DFT results

formula; space group; system; theory; remark; result
ScGe₃; #194; -; DFT-LDA; -; DOS near EF (about ±0.4 eV) 0.471 states/eV per atom
ZrPdAg; I4mm; (100) surface, 8.7 Å film; HSE06 hybrid DFT; -; vacuum work function 3.93 eV
RhFe₄Zr₅(110) slab; #123; 8.9 Å thick; HSE03; -; computed electronic band gap 0.00 eV
CuPd₈(110) slab; #139; 5.8 Å thick; PET-OMat-S (machine-learned potential); -; surface formation energy 1.47 J m⁻²
Cu₇Ag₂; #148; -; DFT-LDA; doubtful: it includes the strain energy of another functional's geometry; formation energy per atom 0.09 eV per atom
Al₆Ga₂Co(10-10) slab; #189; 11.8 Å thick; GGA-PBEsol; -; surface formation energy 1.07 J m⁻²
ZrHfSSe₃; #8; free-standing 2D crystal, 3 monolayers; PET-OMat-S+D3(BJ) (machine-learned potential); -; cleavage energy Ecl 0.44 J m⁻²
Pt2Si; I4/mmm; Ag substituting for Pt, 1 in 16; AM05; doubtful: it includes the strain energy of another functional's geometry; substitution energy E_sub 1.69 eV
W₅Nb₃Ta; #44; -; HSE06 hybrid DFT; -; "DOS near EF (about ±0.4 eV) 0.555 states/eV per atom; energy relative to the composition-weighted average of Nb₄W₅ and Ta₄W₅ in their I4/mmm forms 0.170 meV per atom"
Fe2Al3Si; Fd-3m; Ni substituting for Si, 1 in 4; HSE06 hybrid DFT; -; DOS near EF (about ±0.4 eV) 0.341 states/eV per atom
Na2Li2V4SeS7; Cm; -; HSE06 hybrid DFT; -; energy relative to the composition-weighted average of NaLiV₂S₄ and NaLiV₂Se₄ in their P-3m1 forms 4.790 meV per atom
ZrMgN₂; #141; -; r2SCAN+rVV10; -; formation energy per atom -1.68 eV per atom